Relaxed structures from a DFT study of W on Ge's site in Ge (Fd-3m); at the measured lattice

They can include metastable forms, forms that only their symmetry keeps from distorting, and reference structures, such as a clean host or a free molecule. Many lattices were held, and may come from another functional. Learned potentials proposed many of the starting structures, and made any amorphous part.

A supercell with the defect (215 Ge and 1 W atoms, charge -1, net moment 3 μB), relaxed in HSE06:
216
Lattice="-16.9712 0.0001 0 -0.0001 16.9732 0 0 0 -16.9735" pbc="T T T"
Ge -16.265 0.708 -16.266
Ge -10.607 0.707 -16.265
Ge -4.95 0.705 -16.264
Ge -13.439 3.536 -16.264
Ge -7.792 3.522 -16.262
Ge -2.125 3.542 -16.263
Ge -4.97 6.345 -16.273
Ge -16.278 6.373 -16.256
Ge -10.609 6.365 -16.264
Ge -13.444 9.195 -16.267
Ge -7.773 9.19 -16.263
W -2.047 9.27 -16.338
Ge -10.607 12.021 -16.265
Ge -4.941 12.008 -16.255
Ge -16.229 12.057 -16.282
Ge -7.779 14.848 -16.264
Ge -2.121 14.844 -16.268
Ge -13.419 14.868 -16.265
Ge -12.02 2.123 -14.852
Ge -0.709 2.125 -14.853
Ge -14.855 4.952 -14.856
Ge -12.026 7.782 -14.854
Ge -14.858 10.609 -14.855
Ge -9.189 10.607 -14.853
Ge -12.019 13.44 -14.854
Ge -6.363 13.431 -14.856
Ge -0.707 13.428 -14.855
Ge -14.847 16.268 -14.854
Ge -9.191 16.268 -14.852
Ge -3.533 16.261 -14.854
Ge -6.365 2.12 -14.85
Ge -9.195 4.949 -14.85
Ge -3.538 4.959 -14.849
Ge -6.356 7.776 -14.848
Ge -0.762 7.775 -14.845
Ge -3.544 10.55 -14.843
Ge -13.437 0.707 -13.437
Ge -7.778 0.703 -13.434
Ge -2.124 0.705 -13.437
Ge -16.269 3.535 -13.431
Ge -10.612 3.536 -13.434
Ge -4.949 3.536 -13.439
Ge -2.115 6.343 -13.415
Ge -13.444 6.365 -13.438
Ge -7.78 6.366 -13.438
Ge -16.277 9.185 -13.445
Ge -10.61 9.192 -13.437
Ge -4.974 9.199 -13.412
Ge -13.44 12.02 -13.442
Ge -7.779 12.018 -13.431
Ge -2.132 12.009 -13.446
Ge -16.267 14.847 -13.442
Ge -10.607 14.85 -13.436
Ge -4.95 14.843 -13.438
Ge -14.85 2.122 -12.025
Ge -9.192 2.123 -12.024
Ge -3.538 2.12 -12.022
Ge -0.712 4.929 -12.002
Ge -12.027 4.953 -12.024
Ge -6.363 4.951 -12.024
Ge -14.855 7.783 -12.024
Ge -9.195 7.778 -12.021
Ge -3.539 7.776 -12.03
Ge -12.025 10.608 -12.026
Ge -6.387 10.603 -12
Ge -0.708 10.608 -12.031
Ge -14.851 13.436 -12.029
Ge -9.193 13.436 -12.025
Ge -3.532 13.431 -12.024
Ge -12.02 16.267 -12.026
Ge -6.363 16.26 -12.024
Ge -0.707 16.262 -12.026
Ge -16.267 0.705 -10.61
Ge -10.608 0.706 -10.608
Ge -4.953 0.703 -10.609
Ge -13.44 3.536 -10.608
Ge -7.779 3.535 -10.608
Ge -2.125 3.522 -10.594
Ge -16.269 6.359 -10.608
Ge -10.612 6.363 -10.608
Ge -4.95 6.365 -10.607
Ge -13.439 9.191 -10.608
Ge -7.793 9.19 -10.594
Ge -2.125 9.19 -10.614
Ge -16.268 12.019 -10.613
Ge -10.609 12.019 -10.61
Ge -4.956 12.018 -10.608
Ge -13.437 14.85 -10.614
Ge -7.779 14.846 -10.608
Ge -2.124 14.848 -10.608
Ge -12.021 2.124 -9.196
Ge -6.363 2.123 -9.195
Ge -0.707 2.116 -9.188
Ge -3.538 4.949 -9.191
Ge -14.85 4.953 -9.195
Ge -9.192 4.952 -9.195
Ge -12.02 7.78 -9.195
Ge -6.366 7.778 -9.192
Ge -0.709 7.781 -9.197
Ge -14.85 10.61 -9.198
Ge -9.199 10.608 -9.188
Ge -3.535 10.606 -9.197
Ge -12.02 13.438 -9.2
Ge -6.362 13.436 -9.194
Ge -0.705 13.438 -9.197
Ge -14.848 16.268 -9.2
Ge -9.191 16.266 -9.196
Ge -3.536 16.267 -9.195
Ge -13.437 0.708 -7.78
Ge -7.778 0.706 -7.778
Ge -2.122 0.707 -7.779
Ge -16.267 3.537 -7.779
Ge -10.608 3.537 -7.778
Ge -4.953 3.536 -7.774
Ge -13.438 6.365 -7.779
Ge -7.779 6.363 -7.775
Ge -2.124 6.364 -7.777
Ge -16.266 9.193 -7.78
Ge -10.607 9.193 -7.779
Ge -4.951 9.191 -7.777
Ge -13.433 12.022 -7.784
Ge -7.778 12.019 -7.778
Ge -2.122 12.021 -7.78
Ge -10.607 14.849 -7.78
Ge -4.951 14.85 -7.78
Ge -16.264 14.855 -7.784
Ge -14.848 2.128 -6.367
Ge -9.191 2.124 -6.365
Ge -3.536 2.122 -6.366
Ge -12.02 4.955 -6.366
Ge -6.363 4.953 -6.359
Ge -0.707 4.953 -6.362
Ge -14.848 7.781 -6.367
Ge -9.192 7.78 -6.366
Ge -3.533 7.782 -6.36
Ge -12.013 10.612 -6.373
Ge -6.361 10.608 -6.362
Ge -0.706 10.61 -6.364
Ge -14.847 13.44 -6.373
Ge -9.187 13.438 -6.367
Ge -3.534 13.44 -6.368
Ge -12.019 16.268 -6.368
Ge -6.361 16.267 -6.366
Ge -0.704 16.274 -6.373
Ge -16.264 0.712 -4.953
Ge -13.417 9.193 -4.969
Ge -16.26 12.027 -4.955
Ge -10.602 12.022 -4.953
Ge -13.435 14.852 -4.952
Ge -2.123 14.869 -4.968
Ge -10.606 0.708 -4.949
Ge -4.951 0.707 -4.948
Ge -13.437 3.541 -4.949
Ge -7.779 3.536 -4.946
Ge -2.124 3.535 -4.947
Ge -16.268 6.37 -4.946
Ge -10.607 6.365 -4.948
Ge -4.95 6.365 -4.942
Ge -7.779 9.191 -4.947
Ge -2.121 9.195 -4.942
Ge -4.945 12.019 -4.946
Ge -7.774 14.849 -4.949
Ge -14.819 10.613 -3.567
Ge -0.703 13.467 -3.566
Ge -12.019 2.128 -3.538
Ge -6.362 2.123 -3.536
Ge -0.705 2.126 -3.536
Ge -14.851 4.957 -3.535
Ge -9.192 4.954 -3.536
Ge -3.532 4.952 -3.531
Ge -12.02 7.782 -3.538
Ge -6.363 7.783 -3.531
Ge -0.707 7.783 -3.528
Ge -9.188 10.611 -3.536
Ge -3.532 10.609 -3.528
Ge -12.014 13.44 -3.539
Ge -6.359 13.436 -3.535
Ge -14.846 16.273 -3.54
Ge -9.187 16.268 -3.538
Ge -3.534 16.268 -3.538
Ge -16.226 9.208 -2.161
Ge -2.107 12.059 -2.159
Ge -13.433 0.712 -2.122
Ge -7.777 0.706 -2.119
Ge -2.122 0.708 -2.121
Ge -16.268 3.542 -2.118
Ge -10.607 3.537 -2.119
Ge -4.956 3.536 -2.117
Ge -13.44 6.37 -2.118
Ge -7.779 6.359 -2.116
Ge -2.131 6.373 -2.109
Ge -10.606 9.194 -2.12
Ge -4.942 9.185 -2.109
Ge -13.431 12.027 -2.126
Ge -7.774 12.019 -2.118
Ge -4.946 14.847 -2.118
Ge -16.26 14.856 -2.126
Ge -10.603 14.855 -2.122
Ge -0.614 10.699 -0.803
Ge -14.85 2.126 -0.71
Ge -9.198 2.116 -0.707
Ge -3.535 2.125 -0.706
Ge -6.384 4.931 -0.702
Ge -12.024 4.953 -0.708
Ge -0.708 4.959 -0.706
Ge -14.858 7.783 -0.708
Ge -9.189 7.781 -0.706
Ge -3.539 7.776 -0.654
Ge -12.022 10.61 -0.709
Ge -6.356 10.608 -0.707
Ge -9.19 13.438 -0.709
Ge -3.532 13.428 -0.707
Ge -14.821 13.466 -0.711
Ge -12.014 16.274 -0.71
Ge -6.361 16.263 -0.707
Ge -0.705 16.265 -0.709
